Computed values

PET-OMat (a learned potential that was trained on PBE), at its own relaxed structure and not DFT's predicts that HgCl2 (Pnma, No. 62) has a formation energy per atom of -0.59 eV atom⁻¹. In the lab, it shows a formation enthalpy of -224.3 kJ/mol (298.15 K).